Simulation summary

Within PBEsol ΔSCF on r2SCAN+rVV10 geometries, a Cl atom (in AlCl3; bonded to Al; one of 6 alike) of reacted Al2Cl6 (split into 2 × AlCl3 (on O)) on α-cristobalite SiO2(101) with 4.9 single silanols per nm² (coverage 0.61 per nm²) (remark: not checked against measurements; other products may be lower) is found to have a core-level Cl 2p3/2 binding-energy shift (relative to Cl bonded to Al in gaseous Al2Cl6) of -1.38 eV.